crystal  space group  case  method  remark  lowest stable charge [e]
diamond cubic silicon  Fd-3m, No. 227  Cl_Si center  r2SCAN with HSE06 band edges  -  0.00
α-arsenic triselenide  -  B_As center, on the 4e site with 3 Se neighbours at a mean 2.42 Å  DD-RSH-CAM  a further charge may be stable; a charge may not be stable; a lower state may be missing  -2
rutile magnesium fluoride  P42/mnm, No. 136  O_i center  r2SCAN with HSE06 band edges  a lower state may be missing; the guest may have taken a host atom's site  -2
ScAl7N8  Cm, No. 8  Ge_Al center, an ordered alloy, on the 2a site with 4 N neighbours at a mean 1.91 Å  HSE06  a charge may not be stable; a further charge may be stable; this method missed its lab check  -3
rhombohedral YOF  R-3m  interstitial Cu  HSE06  a lower state may be missing; this method missed its lab check  -1
monoclinic ZrO2  P21/c  interstitial Ru  r2SCAN with HSE06 band edges  a lower state may be missing  -2
zinc-blende gallium antimonide  -  As_Ga center  r2SCAN+rVV10 with HSE06 band edges  a further charge may be stable  0.00
HfZrO4 (HZO)  P-1, No. 2  Fe_i center, an ordered alloy  HSE06  a lower state may be missing; this method missed its lab check  -1
α-germanium telluride  R3m, No. 160  Cl_i center  r2SCAN+rVV10 with HSE06 band edges  a lower state may be missing; the guest may have taken a host atom's site; this method missed its lab check  -1
4H-SiC  P63mc  interstitial Mo  r2SCAN with HSE06 band edges  a lower state may be missing  0.00
rhombohedral perovskite lanthanum aluminate  -  Ru_Al center  r2SCAN with HSE06 band edges  -  -1
1T-hafnium disulfide  -  Ge_Hf center  DD-RSH-CAM  -  -2
beta-gallium oxide  -  Re_Ga center, on the 4i site with 6 O neighbours at a mean 2.00 Å  HSE06  a further charge may be stable  0.00
cubic yttrium oxide  -  Mg_Y center, on the 24d site with 6 O neighbours at a mean 2.28 Å  HSE06  not checked against measurements  -1
ferroelectric LiNbO3  R3c  interstitial Ru  HSE06  a lower state may be missing; a further charge may be stable; this method missed its lab check  0.00
α-alumina  R-3c, No. 167  Gd_Al center  HSE06  -  0.00
In4AsP3  P-43m, No. 215  Ru_i center, an ordered alloy  DD-RSH-CAM  a lower state may be missing; this method missed its lab check  0.00
2H-molybdenum ditelluride  P63/mmc, No. 194  In_Mo center  HSE06  a charge may not be stable; not checked against measurements  -2
2H-MoS2  P63/mmc  In on Mo's site  HSE06  not checked against measurements  -2
zinc-blende indium phosphide  F-43m, No. 216  Mo_i center  DD-RSH-CAM  a lower state may be missing; a further charge may be stable; this method missed its lab check  0.00
α-quartz SiO2  P3221  As on O's site  HSE06  not checked against measurements  -1
α-silicon nitride  -  Ta_i center  r2SCAN with HSE06 band edges  a lower state may be missing; the carriers may be the host's own; a charge may not be stable  -3
wurtzite cadmium sulfide  -  N_i center  HSE06  a lower state may be missing; this method missed its lab check  -1
3C-gallium phosphide  -  As_i center  HSE06  a lower state may be missing; a further charge may be stable; this method missed its lab check  -1
rutile SnO2  P42/mnm  interstitial F  r2SCAN with HSE06 band edges  a lower state may be missing; a further charge may be stable  -1
rutile titanium dioxide  -  Mn_i center  r2SCAN with HSE06 band edges  a lower state may be missing; a further charge may be stable  0.00
GeSi3  P-4m2, No. 115  Zn_i center, an ordered alloy  r2SCAN with HSE06 band edges  a further charge may be stable; a lower state may be missing; this method missed its lab check  0.00
monoclinic HfO2  P21/c  interstitial Ni  DD-RSH-CAM  a lower state may be missing; a further charge may be stable; this method missed its lab check  0.00
sinoite (disilicon dinitride oxide)  -  Ti_i center  HSE06  a lower state may be missing; the carriers may be the host's own; a charge may not be stable; this method missed its lab check  -3
wurtzite gallium nitride  -  Cr_Ga center  r2SCAN with HSE06 band edges  this method missed its lab check  0.00
ZnTe  F-43m  interstitial Cr  HSE06  a lower state may be missing; the guest may have taken a host atom's site; this method missed its lab check  0.00
α-tin monoxide  P4/nmm, No. 129  Mg_i center  DD-RSH-CAM  a lower state may be missing; a further charge may be stable; this method missed its lab check  0.00